C12H8N2Te4 (P-1) was studied in r2SCAN+D3(BJ), where its maximum distance from Te to its first-shell neighbors equals 2.065 angstrom.